Simulation summary

[MACE-MPA-0 (machine-learned potential)] Cs2NaLaCl6 (space group P4/mmm): bulk modulus B = 16 GPa
[Stillinger-Weber (force field)] HgZnS2 (space group P6_3mc, hexagonal): bulk modulus B = 87 GPa
[DFT (PBEsol)] Li2HSeCl (space group Imma): bulk modulus B = 14 GPa
[SevenNet-0+D3(BJ) (machine-learned potential)] BaSrZr2O6 (space group Fm-3m, cubic): bulk modulus B = 161 GPa